Simulation summary

Within GGA-PBEsol, a neutral Ti vacancy (next to 2 Cu, 8 Ti and 2 Zn) in Ti6CuZn (P4/mmm) (32-atom cell, from the pure elements) is found to have a formation energy of 1.9 eV.
Within PET-OMat-S+D3(BJ) (machine-learned potential), a neutral missing sodium atom (site 2 of 2) in BiI6InNa2 (R3) (pure-element reservoirs, 40-atom supercell) is found to have a formation energy of 2.3 eV.
Neutral gallium on the boron site in a sheet of BGaNP (pure-element reservoirs, 32-atom supercell) was studied in GGA-PBEsol, where its formation energy equals 1.4 eV.
Within AM05, a neutral missing selenium atom (site 1 of 3) in Sc5Se5Te (P-1) (pure-element reservoirs, 33-atom supercell) (remark: doubtful: it includes the strain energy of another functional's geometry) is found to have a formation energy of 4.3 eV.
Within r²SCAN, a neutral Nb vacancy in Cu3NbS3Se (R3m) (32-atom cell, from the pure elements) is found to have a formation energy of 6.0 eV.
Within r²SCAN, a neutral hydrogen interstitial defect in C2Hf4N3Nb (I4mm) (pure-element reservoirs, 50-atom supercell) is found to have a formation energy of 1.4 eV.
Neutral rhodium on the palladium site in PdRh6Ru (P4/mmm) (pure-element reservoirs, 32-atom supercell) was studied in GGA-PBEsol, where its formation energy equals -0.2 eV.
Within r²SCAN+SOC, a neutral Se interstitial in Cd8Se7Te (Pm) (32-atom cell, from the pure elements) (remark: doubtful: it includes the strain energy of another functional's geometry) is found to have a formation energy of 1.3 eV.